{"compound": "aqueous-phase conversion of [Mg(C₃H₃O₄)(H₂O)₄]⁺ to [Mg(C₃H₂O₄)(H₂O)₄] with release of H⁺", "system": "ligand, in any protonation state: malonate", "method": "ωB97M-V/C-PCM//B3LYP-D4 with no outer waters and a literature proton hydration energy", "remark": "the same calculation in ωB97M-V/SMD missed its lab check", "pKa at 25 °C": 1.2}
{"compound": "the aqueous equilibrium [Zr(H3SiO4)(OH)(H2O)6]²⁺ ⇌ [Zr(H3SiO4)(OH)2(H2O)3]⁺ + 2 H2O + H⁺", "system": "ligand, in any protonation state: silicate", "method": "r2SCAN-D4/SMD//B3LYP-D4 with 12 explicit outer waters", "remark": "the same calculation in ωB97M-V/SMD missed its lab check; the method's mean absolute error on like measurements is 2.6 log units", "pKa at 25 °C": 0.8}
{"compound": "aqueous-phase conversion of [Sr(C₅H₇O₂)(H₂O)₆]⁺ to [Sr(C₅H₇O₂)(OH)(H₂O)₅] with release of H⁺", "system": "ligand, in any protonation state: acetylacetonate", "method": "PBE0-D3(BJ)/SMD//B3LYP-D4 with 12 explicit outer waters", "remark": "the same calculation in ωB97M-V/SMD missed its lab check; the method's mean absolute error on like measurements is 2.2 log units", "pKa at 25 °C": 13.0}
{"compound": "[AsO₂(C₂H₃O₂)(OH)]⁻ = [AsO₃(C₂H₃O₂)]²⁻ + H⁺ (aqueous)", "system": "ligand, in any protonation state: acetate", "method": "r2SCAN-D4/SMD//B3LYP-D4 with 12 explicit outer waters", "remark": "the same calculation in ωB97M-V/SMD missed its lab check; the method's mean absolute error on like measurements is 2.6 log units; a species may have a lower form", "pKa at 25 °C": 6.8}
{"compound": "the aqueous equilibrium [Hg(C2H3O2)(H2O)3]⁺ ⇌ [Hg(C2H3O2)(OH)(H2O)2] + H⁺", "system": "ligand, in any protonation state: acetate", "method": "r2SCAN-D4/SMD//B3LYP-D4 with no outer waters and a literature proton hydration energy", "remark": "the same calculation in ωB97M-V/SMD missed its lab check; the method's mean absolute error on like measurements is 4.0 log units", "pKa at 25 °C": -2.1}
{"compound": "proton dissociation step [Cr(C₂HO₄)(H₂O)₄]^2+ <=> [Cr(C₂O₄)(H₂O)₄]^+ + H^+ in water", "system": "ligand, in any protonation state: oxalate", "method": "PBE0-D3(BJ)/SMD//B3LYP-D4 with no outer waters and a literature proton hydration energy", "remark": "the same calculation in ωB97M-V/SMD missed its lab check; the method's mean absolute error on like measurements is 4.1 log units", "pKa at 25 °C": -8.7}
{"compound": "the aqueous equilibrium [MoO2(C2HO4)2(H2O)] ⇌ [MoO2(C2H2O4)(C2O4)(OH)]⁻ + H⁺", "system": "ligand, in any protonation state: oxalate", "method": "LC-ωPBE-D3(BJ)/SMD//B3LYP-D4 with no outer waters and a literature proton hydration energy", "remark": "the same calculation in ωB97M-V/SMD missed its lab check; the method's mean absolute error on like measurements is 4.1 log units", "pKa at 25 °C": -5.6}
{"compound": "aqueous ionization of [La(C₃H₂O₄)(H₂O)₈]⁺ to [La(C₃H₂O₄)(OH)(H₂O)₆] and H⁺ accompanied by H₂O loss", "system": "ligand, in any protonation state: malonate", "method": "LC-ωPBE-D3(BJ)/SMD//B3LYP-D4 with no outer waters and a literature proton hydration energy", "remark": "the same calculation in ωB97M-V/SMD missed its lab check; the method's mean absolute error on like measurements is 4.1 log units", "pKa at 25 °C": 12.8}